scalar-relativistic PBE0 predicts that an isolated pair of neutral Li and Fe atoms (lowest electronic state found, head-on collision, by centre-of-mass energy) (remark: not checked against measurements) has a classical turning point at 1000 eV of 0.2592 Å and a classical turning point at 3000 eV of 0.1491 Å.
scalar-relativistic r2SCAN predicts that an isolated pair of neutral Te and Re atoms (lowest electronic state found, head-on collision, by centre-of-mass energy) (remark: not checked against measurements) has a classical turning point at 1000 eV of 0.752 Å and a classical turning point at 3000 eV of 0.554 Å.
scalar-relativistic MP2 gives the Mg–Sb pair (neutral atoms, isolated) (lowest-lying state found, central collision (b = 0), energy in the centre-of-mass frame) (remark: not checked against measurements) a classical turning point at 1000 eV of 0.527 Å.
scalar-relativistic MP2 gives the Li–Ba pair (neutral atoms, isolated) (lowest-lying state found, central collision (b = 0), energy in the centre-of-mass frame) (remark: not checked against measurements) a classical turning point at 3000 eV of 0.2106 Å.
scalar-relativistic CCSD(T) predicts that the Se–Pb pair (neutral atoms, isolated) (lowest-lying state found, central collision (b = 0), energy in the centre-of-mass frame) (remark: not checked against measurements; lacks spin-orbit coupling, which matters here) has a classical turning point at 1 eV of 1.875 Å, a classical turning point at 3 eV of 1.813 Å, a classical turning point at 10 eV of 1.669 Å, a classical turning point at 30 eV of 1.464 Å and a classical turning point at 100 eV of 1.194 Å.
scalar-relativistic Hartree-Fock predicts that the Fe–Mo pair (neutral atoms, isolated) (lowest-lying state found, central collision (b = 0), energy in the centre-of-mass frame) (remark: not checked against measurements) has a classical turning point at 10 eV of 1.632 Å, a classical turning point at 30 eV of 1.281 Å, a classical turning point at 100 eV of 1.010 Å, a classical turning point at 300 eV of 0.798 Å, a classical turning point at 1000 eV of 0.598 Å and a classical turning point at 3000 eV of 0.4164 Å.
scalar-relativistic MP2 predicts that an isolated pair of neutral Ge and Ir atoms (lowest electronic state found, head-on collision, by centre-of-mass energy) (remark: not checked against measurements; lacks spin-orbit coupling, which matters here) has a classical turning point at 1 eV of 1.696 Å, a classical turning point at 3 eV of 1.646 Å, a classical turning point at 10 eV of 1.531 Å, a classical turning point at 30 eV of 1.364 Å, a classical turning point at 100 eV of 1.132 Å and a classical turning point at 300 eV of 0.902 Å.
scalar-relativistic ωB97M-V predicts that an isolated pair of neutral V and Ag atoms (lowest electronic state found, head-on collision, by centre-of-mass energy) (remark: not checked against measurements) has a classical turning point at 1 eV of 1.970 Å, a classical turning point at 3 eV of 1.830 Å, a classical turning point at 10 eV of 1.586 Å, a classical turning point at 30 eV of 1.331 Å, a classical turning point at 100 eV of 1.051 Å and a classical turning point at 300 eV of 0.817 Å.
scalar-relativistic Hartree-Fock gives the V–Ir pair (neutral atoms, isolated) (lowest-lying state found, central collision (b = 0), energy in the centre-of-mass frame) (remark: not checked against measurements; lacks spin-orbit coupling, which matters here) a classical turning point at 10 eV of 1.544 Å, a classical turning point at 30 eV of 1.309 Å and a classical turning point at 100 eV of 1.066 Å.
scalar-relativistic CCSD(T) gives an isolated pair of neutral Cl and Tl atoms (lowest electronic state found, head-on collision, by centre-of-mass energy) (remark: not checked against measurements) a classical turning point at 300 eV of 0.859 Å and a classical turning point at 1000 eV of 0.620 Å.
scalar-relativistic MP2 predicts that an isolated pair of neutral Sc and Ta atoms (lowest electronic state found, head-on collision, by centre-of-mass energy) (remark: not checked against measurements; lacks spin-orbit coupling, which matters here; far from CCSD(T), as second order isn't enough) has a classical turning point at 1 eV of 1.731 Å, a classical turning point at 3 eV of 1.641 Å, a classical turning point at 10 eV of 1.489 Å and a classical turning point at 30 eV of 1.303 Å.
scalar-relativistic LDA predicts that the P–Ar pair (neutral atoms, isolated) (lowest-lying state found, central collision (b = 0), energy in the centre-of-mass frame) (remark: not checked against measurements) has a classical turning point at 1 eV of 2.306 Å, a classical turning point at 3 eV of 1.795 Å, a classical turning point at 10 eV of 1.478 Å, a classical turning point at 30 eV of 1.223 Å, a classical turning point at 100 eV of 0.948 Å and a classical turning point at 300 eV of 0.665 Å.
scalar-relativistic CCSD(T) gives the B + B system (two neutral atoms in free space) (lowest-lying state found, central collision (b = 0), energy in the centre-of-mass frame) (remark: not checked against measurements) a classical turning point at 1000 eV of 0.1624 Å and a classical turning point at 3000 eV of 0.0777 Å.
scalar-relativistic ωB97M-V gives the S–Br pair (neutral atoms, isolated) (lowest-lying state found, central collision (b = 0), energy in the centre-of-mass frame) (remark: not checked against measurements) a classical turning point at 1000 eV of 0.519 Å and a classical turning point at 3000 eV of 0.343 Å.
scalar-relativistic LDA gives an isolated pair of neutral C and Tl atoms (lowest electronic state found, head-on collision, by centre-of-mass energy) (remark: not checked against measurements) a classical turning point at 300 eV of 0.669 Å, a classical turning point at 1000 eV of 0.4602 Å and a classical turning point at 3000 eV of 0.3049 Å.
scalar-relativistic MP2 predicts that the Cr–Ni pair (neutral atoms, isolated) (lowest-lying state found, central collision (b = 0), energy in the centre-of-mass frame) (remark: not checked against measurements) has a classical turning point at 100 eV of 0.912 Å, a classical turning point at 300 eV of 0.707 Å, a classical turning point at 1000 eV of 0.516 Å and a classical turning point at 3000 eV of 0.3597 Å.
scalar-relativistic r2SCAN gives an isolated pair of neutral C and Mg atoms (lowest electronic state found, head-on collision, by centre-of-mass energy) (remark: not checked against measurements) a classical turning point at 1000 eV of 0.2703 Å and a classical turning point at 3000 eV of 0.1469 Å.
scalar-relativistic LDA predicts that the O–La pair (neutral atoms, isolated) (lowest-lying state found, central collision (b = 0), energy in the centre-of-mass frame) (remark: not checked against measurements; the basis may hold a barely bound electron too tightly) has a classical turning point at 3000 eV of 0.3118 Å.
scalar-relativistic CCSD(T) gives an isolated pair of neutral S and Re atoms (lowest electronic state found, head-on collision, by centre-of-mass energy) (remark: not checked against measurements; lacks spin-orbit coupling, which matters here) a classical turning point at 1 eV of 1.669 Å, a classical turning point at 3 eV of 1.611 Å, a classical turning point at 10 eV of 1.480 Å, a classical turning point at 30 eV of 1.298 Å and a classical turning point at 100 eV of 1.049 Å.
scalar-relativistic ωB97M-V predicts that the P–Ni pair (neutral atoms, isolated) (lowest-lying state found, central collision (b = 0), energy in the centre-of-mass frame) (remark: not checked against measurements) has a classical turning point at 1 eV of 1.563 Å, a classical turning point at 3 eV of 1.481 Å, a classical turning point at 10 eV of 1.319 Å, a classical turning point at 30 eV of 1.111 Å, a classical turning point at 100 eV of 0.877 Å and a classical turning point at 300 eV of 0.682 Å.
scalar-relativistic Hartree-Fock gives an isolated pair of neutral Li and Cu atoms (lowest electronic state found, head-on collision, by centre-of-mass energy) (remark: not checked against measurements) a classical turning point at 1 eV of 1.728 Å, a classical turning point at 3 eV of 1.453 Å, a classical turning point at 10 eV of 1.113 Å, a classical turning point at 30 eV of 0.858 Å, a classical turning point at 100 eV of 0.620 Å and a classical turning point at 300 eV of 0.4227 Å.
scalar-relativistic PBE0 gives the Cu–Pt pair (neutral atoms, isolated) (lowest-lying state found, central collision (b = 0), energy in the centre-of-mass frame) (remark: not checked against measurements) a classical turning point at 300 eV of 0.876 Å, a classical turning point at 1000 eV of 0.658 Å and a classical turning point at 3000 eV of 0.4848 Å.
scalar-relativistic MP2 gives the Ne–Os pair (neutral atoms, isolated) (lowest-lying state found, central collision (b = 0), energy in the centre-of-mass frame) (remark: not checked against measurements; lacks spin-orbit coupling, which matters here) a classical turning point at 1 eV of 2.130 Å, a classical turning point at 3 eV of 1.795 Å, a classical turning point at 10 eV of 1.478 Å, a classical turning point at 30 eV of 1.218 Å and a classical turning point at 100 eV of 0.953 Å.
scalar-relativistic r2SCAN gives an isolated pair of neutral Se and Cd atoms (lowest electronic state found, head-on collision, by centre-of-mass energy) (remark: not checked against measurements) a classical turning point at 1 eV of 1.930 Å, a classical turning point at 3 eV of 1.820 Å, a classical turning point at 10 eV of 1.622 Å, a classical turning point at 30 eV of 1.392 Å, a classical turning point at 100 eV of 1.126 Å and a classical turning point at 300 eV of 0.898 Å.
scalar-relativistic LDA gives the Al–Pd pair (neutral atoms, isolated) (lowest-lying state found, central collision (b = 0), energy in the centre-of-mass frame) (remark: not checked against measurements) a classical turning point at 1 eV of 1.621 Å, a classical turning point at 3 eV of 1.555 Å, a classical turning point at 10 eV of 1.413 Å, a classical turning point at 30 eV of 1.224 Å, a classical turning point at 100 eV of 0.988 Å and a classical turning point at 300 eV of 0.753 Å.
scalar-relativistic PBE0 predicts that an isolated pair of neutral Sn and W atoms (lowest electronic state found, head-on collision, by centre-of-mass energy) (remark: not checked against measurements; lacks spin-orbit coupling, which matters here) has a classical turning point at 1 eV of 2.065 Å, a classical turning point at 3 eV of 1.958 Å, a classical turning point at 10 eV of 1.766 Å, a classical turning point at 30 eV of 1.533 Å and a classical turning point at 100 eV of 1.245 Å.
scalar-relativistic ωB97M-V gives an isolated pair of neutral Si and Au atoms (lowest electronic state found, head-on collision, by centre-of-mass energy) (remark: not checked against measurements) a classical turning point at 1000 eV of 0.578 Å and a classical turning point at 3000 eV of 0.4044 Å.
scalar-relativistic MP2 gives an isolated pair of neutral Rb and Te atoms (lowest electronic state found, head-on collision, by centre-of-mass energy) (remark: not checked against measurements) a classical turning point at 1 eV of 2.301 Å, a classical turning point at 3 eV of 2.153 Å, a classical turning point at 10 eV of 1.879 Å, a classical turning point at 30 eV of 1.571 Å, a classical turning point at 100 eV of 1.239 Å and a classical turning point at 300 eV of 0.951 Å.
scalar-relativistic PBE0 predicts that an isolated pair of neutral Ar and Ti atoms (lowest electronic state found, head-on collision, by centre-of-mass energy) (remark: not checked against measurements) has a classical turning point at 1 eV of 2.178 Å, a classical turning point at 3 eV of 1.887 Å, a classical turning point at 10 eV of 1.571 Å, a classical turning point at 30 eV of 1.275 Å, a classical turning point at 100 eV of 0.950 Å and a classical turning point at 300 eV of 0.715 Å.
scalar-relativistic ωB97M-V predicts that the Kr + Kr system (two neutral atoms in free space) (lowest-lying state found, central collision (b = 0), energy in the centre-of-mass frame) (remark: the same calculation in r2SCAN missed its lab check on noble gases' repulsion below 80 eV) has a classical turning point at 1 eV of 2.670 Å, a classical turning point at 3 eV of 2.341 Å, a classical turning point at 10 eV of 1.950 Å, a classical turning point at 30 eV of 1.571 Å, a classical turning point at 100 eV of 1.173 Å and a classical turning point at 300 eV of 0.876 Å.
scalar-relativistic PBE0 predicts that the Cr–Tl pair (neutral atoms, isolated) (lowest-lying state found, central collision (b = 0), energy in the centre-of-mass frame) (remark: not checked against measurements; lacks spin-orbit coupling, which matters here) has a classical turning point at 1 eV of 2.174 Å, a classical turning point at 3 eV of 1.992 Å, a classical turning point at 10 eV of 1.727 Å, a classical turning point at 30 eV of 1.455 Å and a classical turning point at 100 eV of 1.147 Å.
scalar-relativistic LDA gives the Li–Hf pair (neutral atoms, isolated) (lowest-lying state found, central collision (b = 0), energy in the centre-of-mass frame) (remark: not checked against measurements) a classical turning point at 300 eV of 0.528 Å, a classical turning point at 1000 eV of 0.3451 Å and a classical turning point at 3000 eV of 0.2175 Å.